Simulation summary

Si, Al–vacancy pair, in its lowest form at each charge
functional: DD-r²SCAN
remark: the spin is unsure
relaxation volume (charge state -1, electron reservoir at the VBM): -19.9 Å³
relaxation volume at charge -1, Fermi level at the bottom of the conduction band: -17.2 Å³
change in formation energy per unit tensile biaxial strain in the (001) plane for charge state -1 with the Fermi level at the valence band maximum: 155 meV/%
lowest slope of formation energy vs. tensile strain among defect orientations, uniaxial stress along [110], charge -1, Fermi level at the valence band maximum: 11 meV/%
max. dE_f/dε over orientations (uniaxial stress ∥ [110], tensile ε > 0, q = -1, EF = E_VBM): 134 meV/%

zinc-blende CdTe (space group F-43m), vacancy of Te next to a vacancy of Te, in its lowest form at each charge
functional: DD-r²SCAN
remark: not checked against measurements
Ω_rel at q = 0: -36.8 Å³
minimum dE_f/dε over defect orientations for biaxial tensile strain in the (001) plane, charge state 0: 45 meV/%
maximum dE_f/dε over defect orientations for biaxial tensile strain in the (001) plane, charge state 0: 101 meV/%
dE_f/dε for uniaxial stress ∥ [110] (ε > 0 in tension, q = 0, min. over orientations): 13 meV/%
highest slope of formation energy vs. tensile strain among defect orientations, uniaxial stress along [110], charge 0: 75 meV/%

orthorhombic Mo2C (space group Pbcn, orthorhombic), S diffusing interstitially, at rest S takes a site of C and pushes that atom out, at the highest saddle for diffusion within the (010) plane, S next to 6 Mo and 2 C, host C displaced off the lattice sites
functional: r2SCAN
remark: rough, from a coarse k-mesh
defect relaxation volume: 16.3 Å³

beta-Ga2O3, substitutional Cl impurity at the O site adjacent to a substitutional Zn impurity at the Ga site, in its lowest form at each charge
functional: HSE06
remark: not checked against measurements
relaxation volume (charge state +2, electron reservoir at the VBM): 12.6 Å³
relaxation volume at charge +2, Fermi level at the bottom of the conduction band: 27.4 Å³
change in formation energy per unit tensile biaxial strain in the (001) plane for charge state +2 with the Fermi level at the valence band maximum: -133 meV/%
strain derivative of the defect formation energy under uniaxial tension along [100], charge state +2, Fermi level at the VBM: 32 meV/%

quartz (SiO2) (space group P3_221, trigonal), substitutional Zr impurity at the Si site adjacent to an O vacancy defect, in its lowest form at each charge
functional: DD-r²SCAN
remark: not checked against measurements
relaxation volume (charge state -1, electron reservoir at the VBM): 18.7 Å³
relaxation volume at charge -1, Fermi level at the bottom of the conduction band: -1.9 Å³

GaN, substitutional In impurity at the Ga site adjacent to an interstitial Be atom, in its lowest form at each charge
functional: r2SCAN
remark: not checked against measurements
relaxation volume (charge state +2, electron reservoir at the VBM): 14.8 Å³
relaxation volume at charge +2, Fermi level at the bottom of the conduction band: 26.3 Å³
change in formation energy per unit tensile biaxial strain in the (001) plane for charge state +2 with the Fermi level at the valence band maximum: -290 meV/%
lowest slope of formation energy vs. tensile strain among defect orientations, uniaxial stress along [100], charge +2, Fermi level at the valence band maximum: -103 meV/%
max. dE_f/dε over orientations (uniaxial stress ∥ [100], tensile ε > 0, q = +2, EF = E_VBM): -87 meV/%

rhombohedral LaAlO3 (space group R-3c), F on O's site next to Mg on Al's site, in its lowest form at each charge
functional: HSE06
remark: rough, as the host's stress is far from linear; not checked against measurements
relaxation volume (charge state +2, electron reservoir at the VBM): 9.3 Å³
relaxation volume at charge +2, Fermi level at the bottom of the conduction band: 6.4 Å³

c-In2O3, substitutional Ga impurity at the In site adjacent to a substitutional N impurity at the O site, in its lowest form at each charge
functional: DD-r²SCAN
remark: not checked against measurements
Ω_rel at q = 0: -5.6 Å³

cubic Y2O3, substitutional F impurity at the O site adjacent to a substitutional Ge impurity at the Y site, in its lowest form at each charge
functional: HSE06
remark: not checked against measurements
Ω_rel at q = 0: 5.3 Å³
minimum dE_f/dε over defect orientations for biaxial tensile strain in the (001) plane, charge state 0: -59 meV/%
maximum dE_f/dε over defect orientations for biaxial tensile strain in the (001) plane, charge state 0: -33 meV/%
dE_f/dε for uniaxial stress ∥ [110] (ε > 0 in tension, q = 0, min. over orientations): -42 meV/%
highest slope of formation energy vs. tensile strain among defect orientations, uniaxial stress along [110], charge 0: -3 meV/%

ZnTe, substitutional N impurity at the Te site adjacent to a Te vacancy defect, in its lowest form at each charge
functional: DD-r²SCAN
remark: not checked against measurements
relaxation volume (charge state +1, electron reservoir at the VBM): -22.4 Å³
relaxation volume at charge +1, Fermi level at the bottom of the conduction band: -5.5 Å³
lower bound over defect orientations of the formation energy change per unit tensile biaxial strain in the (001) plane, charge +1, Fermi level at VBM: 28 meV/%
biaxial strain coefficient of the defect formation energy ((001) plane, tensile positive), highest value over all orientations, charge state +1, Fermi energy at the valence-band edge: 83 meV/%
lowest slope of formation energy vs. tensile strain among defect orientations, uniaxial stress along [110], charge +1, Fermi level at the valence band maximum: -7 meV/%
max. dE_f/dε over orientations (uniaxial stress ∥ [110], tensile ε > 0, q = +1, EF = E_VBM): 45 meV/%

beta-Si3N4 (space group P6_3/m, hexagonal), substitutional C impurity at the N site adjacent to a substitutional Mg impurity at the Si site, in its lowest form at each charge
functional: DD-r²SCAN
remark: the pair may not be bound; not checked against measurements
relaxation volume (charge state -2, electron reservoir at the VBM): 13.3 Å³
relaxation volume at charge -2, Fermi level at the bottom of the conduction band: 8.8 Å³

α-Al2O3 (space group R-3c), In on Al's site, in its lowest form at each charge
functional: HSEsol
remark: not checked against measurements
relaxation volume (charge state +1, electron reservoir at the VBM): 10.8 Å³
relaxation volume at charge +1, Fermi level at the bottom of the conduction band: 18.7 Å³

cubic W (space group Pm-3n, cubic), interstitial P atom, most stable site, P next to 5 W
functional: r2SCAN
remark: rough, from a coarse k-mesh
defect relaxation volume: 16.6 Å³

cubic BAs (space group F-43m, cubic), interstitial Ta atom, in the lowest form on its migration path
functional: HSE06
remark: not checked against measurements
relaxation volume (charge state +1, electron reservoir at the VBM): 24.0 Å³
relaxation volume at charge +1, Fermi level at the bottom of the conduction band: 22.9 Å³

4H-SiC (space group P63mc), Be on Si's site next to interstitial O, in its lowest form at each charge
functional: HSEsol
remark: not checked against measurements
Ω_rel at q = 0: 4.4 Å³
biaxial strain coefficient of the formation energy, (001) plane, tensile strain positive, charge state q = 0: -65 meV/%
dE_f/dε for uniaxial stress ∥ [100] (ε > 0 in tension, q = 0, min. over orientations): -103 meV/%
highest slope of formation energy vs. tensile strain among defect orientations, uniaxial stress along [100], charge 0: 131 meV/%

rutile SnO2 (space group P42/mnm), Sb on Sn's site next to a vacancy of Sn, in its lowest form at each charge
functional: HSE06
remark: not checked against measurements
relaxation volume (charge state -3, electron reservoir at the VBM): 6.4 Å³
relaxation volume at charge -3, Fermi level at the bottom of the conduction band: -20.1 Å³
change in formation energy per unit tensile biaxial strain in the (001) plane for charge state -3 with the Fermi level at the valence band maximum: -135 meV/%
strain derivative of the defect formation energy under uniaxial tension along [100], charge state -3, Fermi level at the VBM: -28 meV/%

monoclinic ZrO2, substitutional Ca impurity at the Zr site adjacent to a substitutional Ta impurity at the Zr site, in its lowest form at each charge
functional: HSE06
remark: not checked against measurements
relaxation volume (charge state -2, electron reservoir at the VBM): 4.8 Å³
relaxation volume at charge -2, Fermi level at the bottom of the conduction band: 6.0 Å³

diamond (C), Pd substitutional, in its lowest form at each charge
functional: r2SCAN
remark: the spin is unsure
Ω_rel at q = 0: 13.0 Å³
biaxial strain coefficient of the formation energy, (001) plane, tensile strain positive, charge state q = 0: -654 meV/%
dE_f/dε for uniaxial stress ∥ [110] (ε > 0 in tension, q = 0, min. over orientations): -371 meV/%
highest slope of formation energy vs. tensile strain among defect orientations, uniaxial stress along [110], charge 0: -275 meV/%

rock-salt ZrN (space group Fm-3m), Ta on Zr's site
functional: RPBE
remark: not checked against measurements
defect relaxation volume: -3.3 Å³
strain derivative of the formation energy under tensile biaxial strain in the (001) plane: 76 meV/%
∂E_form/∂ε for [100] uniaxial loading with free lateral relaxation, tensile strain positive: 31 meV/%

AlN, substitutional Sc impurity at the Al site adjacent to an Al vacancy defect, in its lowest form at each charge
functional: DD-r²SCAN
remark: not checked against measurements
relaxation volume (charge state -2, electron reservoir at the VBM): 11.2 Å³
relaxation volume at charge -2, Fermi level at the bottom of the conduction band: -2.8 Å³
change in formation energy per unit tensile biaxial strain in the (001) plane for charge state -2 with the Fermi level at the valence band maximum: -601 meV/%
lowest slope of formation energy vs. tensile strain among defect orientations, uniaxial stress along [100], charge -2, Fermi level at the valence band maximum: -223 meV/%
max. dE_f/dε over orientations (uniaxial stress ∥ [100], tensile ε > 0, q = -2, EF = E_VBM): -203 meV/%

monoclinic HfO2 (space group P2_1/c, monoclinic), substitutional F impurity at the O site adjacent to a substitutional Sc impurity at the Hf site, in its lowest form at each charge
functional: HSE06
remark: not checked against measurements
Ω_rel at q = 0: 0.1 Å³
biaxial strain coefficient of the formation energy, (001) plane, tensile strain positive, charge state q = 0: 3 meV/%
formation energy change per unit tensile strain under [100] uniaxial stress, defect charge 0: -9 meV/%

AlAs, substitutional Hf impurity at the Al site adjacent to an Al vacancy defect, in the lowest form on its migration path
functional: HSE06
remark: not checked against measurements
relaxation volume (charge state -2, electron reservoir at the VBM): -8.1 Å³
relaxation volume at charge -2, Fermi level at the bottom of the conduction band: -1.2 Å³

alpha-quartz GeO2 (space group P3121), Hf on Ge's site next to N on O's site, in its lowest form at each charge
functional: DD-r²SCAN
remark: the pair may not be bound; not checked against measurements
Ω_rel at q = 0: 19.2 Å³

fluorite CaF2, substitutional O impurity at the F site adjacent to interstitial F, in its lowest form at each charge
functional: r2SCAN
remark: not checked against measurements
relaxation volume (charge state -1, electron reservoir at the VBM): 10.1 Å³
relaxation volume at charge -1, Fermi level at the bottom of the conduction band: -0.6 Å³